compound, case, method, remark, result
the reaction CF3CHO* → CF3CO* + H* on Ir(111), -, rev-vdW-DF2, the saddle is mainly another motion than the bond's breaking, "C-H separation at the saddle point for the dissociating bond 1.20 Å; absolute value of the transition-state imaginary frequency, frozen slab 29 cm⁻¹; net adsorbate charge at the transition state from Bader analysis -0.52 e; ΔZPE‡ (forward) -0.07 eV"
splitting of surface-bound Mo(NH)F into surface-bound MoNF and one hydrogen adatom on the (001) face of beta-Mo₂N terminated by molybdenum and nitrogen, -, r²SCAN+rVV10//rev-vdW-DF2, the same calculation in rev-vdW-DF2 missed its lab check, E_a from the adsorbed reactant 1.23 eV
gas-phase SiH₂Cl₂ activation by RhCl(PF₃) through oxidative addition to yield Rh(SiH₂Cl)Cl₂(PF₃), -, transition-state theory with Eckart tunneling on PBE0-D3(BJ)//ωB97X-D3(BJ), "the same calculation in ωB97M-V missed its lab check on rates; in ωB97M-V at 300 °C it's limited by collisions, so only an upper bound; needs a change of spin, so may be far slower; overstated, as the saddle lies below the reactants; may be far slower at low pressure", "log10 k_HPL (singlet pathway, T = 100 °C, k in cm³/molecule/s) -9.6; log10 k_HPL (singlet pathway, T = 200 °C, k in cm³/molecule/s) -9.5; log10 k_HPL (singlet pathway, T = 300 °C, k in cm³/molecule/s) -9.5; log10 k_HPL (singlet pathway, T = 400 °C, k in cm³/molecule/s) -9.7"
free-standing (1̄01) slab of monoclinic (P21/c) ZrO₂ with 8 cation layers, after adsorption of 1 HCl per 35 Å² on each of the two surfaces, r²SCAN+rVV10, not checked against measurements, "mean Bader charge of the cations in cation layer 1, counted inward from the surface and averaged over the two faces 2.64 e; mean Bader charge of the cations in cation layer 2, counted inward from the surface and averaged over the two faces 2.68 e; mean Bader charge of the cations in cation layer 3, counted inward from the surface and averaged over the two faces 2.67 e; mean Bader charge of the cations in cation layer 4, counted inward from the surface and averaged over the two faces 2.67 e"
reaction of BBr₃ with N₂H₄ to form BBr₂NHNH₂ and HBr in the gas phase, -, transition-state theory with Eckart tunneling on PW6B95-D3(BJ)//ωB97X-D3(BJ), "the same calculation in ωB97M-V missed its lab check on rates; overstated, as the saddle lies below the reactants", common logarithm of the high-pressure limiting rate coefficient in cm³ molecule⁻¹ s⁻¹ at 100 °C -12.6; common logarithm of the high-pressure limiting rate coefficient in cm³ molecule⁻¹ s⁻¹ at 200 °C -12.9; common logarithm of the high-pressure limiting rate coefficient in cm³ molecule⁻¹ s⁻¹ at 300 °C -13.1; common logarithm of the high-pressure limiting rate coefficient in cm³ molecule⁻¹ s⁻¹ at 400 °C -13.2
wurtzite GaN with Sc on 8.33% of the cation sites, "(0001) film at +2% biaxial strain, one quasi-random Ga44Sc4N48 cell, uniform polarization reversal through the layered hexagonal structure", DFT-LDA, not checked against measurements, "transition-state energy for polarization switching, relative to the initial polar state 408.8 meV per formula unit; energy of the switched state referenced to the as-built state, dopants staying on the same sites 0.0 meV per formula unit"
gaseous CoClBr2, name: dibromochlorocobalt, ωB97M-V without VV10//ωB97X-D3(BJ), not checked against measurements, rotationally averaged electronic polarisability in the static limit 14.8 Å3
clean Ru(0001), "ordered monolayer of the alcohol C18H38O (R-OH → RO* + ½ H2, R = octadecyl), Γ = 3.97 molecules nm⁻², 1/cell", rev-vdW-DF2, this kind of calculation missed its lab check; such changes were mostly too negative, overlayer-induced change in work function ΔW -1.95 eV
amorphous SiO₂ film surface with an areal OH density of 4.1/nm², "Mo(CO)6 adsorbed on a full inhibitor layer of butyl(dimethylamino)dimethylsilane (bound by SiMe2(nBu)(NMe2) + H* → SiC6H15* + C2H7N; 2.1 per nm²), 1.45 nm² supercell", transition-state theory on optB88-vdW//r²SCAN+rVV10, not checked against measurements; one patch of a glass that a learned potential made; the slab has a lower form; with estimated vibrations, log10 k_des (k_des in s⁻¹) for desorption of the intact molecule at 150 °C 10.5; log10 k_des (k_des in s⁻¹) for desorption of the intact molecule at 250 °C 11.6; log10 k_des (k_des in s⁻¹) for desorption of the intact molecule at 350 °C 12.4
low-density amorphous InGaZnO₄ (5.24 g/cm³), "In atom (neighbours O at 2.05, 2.05, 2.06, 2.21 and 2.30 Å; nearest metal Zn at 3.12 Å; 2.61 Å from the defect) at interstitial H (charge +1; as a hydroxyl; nearest metals In at 2.6 Å, In at 2.7 Å, In at 2.7 Å, Zn at 2.7 Å and Zn at 3.6 Å)", LAK on r²SCAN geometries, "such values missed their lab check, which had only other elements; a learned potential made the glass", quadrupole coupling constant C_Q of ¹¹⁵In -227 MHz; quadrupolar asymmetry parameter η_Q 0.73
gaseous AsEt2, name: diethylarsenic, binary-encounter-Bethe (BEB) theory on Hartree-Fock orbitals with an ωB97M-V threshold, not checked against measurements, maximum total electron ionization cross section σ_max 15.3 Å²; electron energy at the peak of the ionisation cross section 68 eV
CsCl-type LaMg, r²SCAN geometry, LAK, -, Fermi velocity averaged over the Fermi surface 4.23 ×10⁵ m/s
(111)-oriented Si surface capped with H atoms, "reaction Si2H6(g) + H* → Si2H5* + H2(g) (exchange with a surface group; the molecule's Si atom gives one of its own H atoms to the leaving group, and takes the surface's) at a surface Si atom, 1.15 nm² supercell", HSE06-D3(BJ)//r²SCAN+rVV10 with a CCSD(T) cluster correction, not checked against measurements, adsorption energy E_ads of the reactant (negative = exothermic) -0.29 eV; reaction energy with reactants and products at infinite separation -0.35 eV; E(adsorbed products before desorption) − E(separated reactants) -0.40 eV; ΔE for desorption of the volatile product 0.05 eV
the reaction Zr(N(CH3)2)* + H* → Zr* + HN(CH3)2* on Si-terminated ZrSi2(021) (axes c < a < b), -, optB88-vdW//rev-vdW-DF2, the same calculation in rev-vdW-DF2 missed its lab check, activation energy relative to the separately adsorbed reactants 2.25 eV
β-silicon nitride, "migration of the argon interstitial, path: the lowest for long-range travel along one line, charge 0", DFT (PBEsol), not checked against measurements, "lowest principal value of the elastic dipole difference, saddle point minus orientation-averaged ground state (positive = expansive) -0.8 eV; second-largest eigenvalue of the migration dipole tensor P_sad − ⟨P_gs⟩, ground state averaged over its orientations, positive sign for dilation 0.1 eV; maximum eigenvalue of the elastic dipole difference P_saddle − ⟨P_gs⟩, with ⟨ ⟩ the average over orientations (positive = expansive) 0.1 eV"
one Sn atom on free-standing monolayer 1H-MoS2 with O in place of one S of the upper face, -, RPBE on r²SCAN+rVV10 geometries, not checked against measurements; assumes that the spin changes freely, "activation energy for passing through the sheet from above, starting from the landing site 5.97 eV; out-of-plane diffusion barrier across the sheet from the bottom side, from the landing site 6.00 eV"
*SiH₂Cl → *SiHCl + *H over Rh(211), -, harmonic transition-state theory on r²SCAN+rVV10//rev-vdW-DF2, the same calculation in rev-vdW-DF2 missed its lab check on barriers; the slab's lower magnetic state isn't used, base-10 logarithm of the per-site reverse rate constant in s⁻¹ at 300 °C and unit coverages 7.5
"hydroxylated monoclinic HfO₂(1̄11) with 2.3 terminal OH, 2.3 bridging OH and 2.3 H₂O per nm²", "etch step *Hf + *OH + HCl(g) → *Hf-Cl + H2O(g) (HCl turning OH into H2O), 1.31 nm² surface cell", r²SCAN+rVV10, -, "ΔE_ZPE for the reaction, from isolated reactants to isolated products 0.03 eV"
amorphous Hf2Si2O5N2, "reaction Si-N + HF → Si-F + H-N of one molecule with one Si-N bond, at one 1.7 Å bond picked as typical, with the attacked Si bonded to 2 O and 2 N, and the leaving N to 3 Si at angles of 122° and 123° to the bond, in the product", r²SCAN+rVV10, a learned potential made the glass; the attacked bond doesn't fully break, Bader charge on the attacked Si atom 3.20 e; partial charge (Bader) on the leaving N -2.03 e; Bader effective charge of the F atom originating from the molecule -0.88 e; partial charge (Bader) on the transferred H 0.47 e
polar Pca2₁ phase of ZrO₂ with 6.25 cat.% La and 6.25 cat.% Ta, "film orientation (001), biaxial strain +2%, alloy model: one Zr₂₈La₂Ta₂O₆₄ SQS, domain state: single, tensor axes: 1 = long axis, 3 = P direction from the fluorite reference", r2SCAN meta-GGA, not checked against measurements, C11 98 GPa; C22 307 GPa; C33 315 GPa; C23 89 GPa; C13 18 GPa; C12 6 GPa
aqueous [SbF(OH)5]⁻, "octahedral, singlet", ωB97M-V/SMD//B3LYP-D4 with no outer waters, -, energy of the highest occupied molecular orbital -10.879 eV; lowest unoccupied MO energy (orbital may be spatially diffuse) 0.353 eV; ΔE_solv (continuum model) -305.0 kJ/mol; electric dipole moment μ (centre-of-mass origin) 6.11 D
clean Co(0001), "ordered monolayer of the thiol C11H24S (R-SH → RS* + ½ H2, R = undecyl), Γ = 5.44 molecules nm⁻², 2/cell", optB88-vdW on rev-vdW-DF2 geometries, not checked against measurements; noisy by about 0.05 eV, work function Φ of the uncoated substrate 5.24 eV
dissociation of adsorbed MoO₂Cl₂ into adsorbed MoOCl₂ and O on Cl-precovered Mo(110) (5.3 Cl atoms per nm²), surface cell area 1.12 nm², harmonic transition-state theory on RPBE//rev-vdW-DF2, "the layer rearranges into a higher form than its reference, and a lower one may exist; an adsorbed state may be short-lived; it may split as it lands; may be too fast, as any rise to the separated fragments isn't counted", log10(k_f/s⁻¹) at 200 °C 11.5; log10(k_f/s⁻¹) at 300 °C 11.7; log10(k_f/s⁻¹) at 400 °C 11.8
clean W(110), "surface W atom (bonded to 10 W, and to 3 O of the adsorbate; 0.1 Å below the adsorbate-free surface's top heavy atom) beside intact adsorbed RuO4, coverage 0.88 × 10¹⁴ cm⁻²", PBEsol ΔSCF on r²SCAN+rVV10 geometries, "its lab check passed, but had no case like this; partly dissociated, with a bond stretched by over 18%; at best metastable, as a reacted form is lower", "E_B(W 4f7/2) (E_F = 0, calibrated to one experimental line) 31.68 eV; W 4f7/2 binding energy shift relative to the substrate peak 0.29 eV"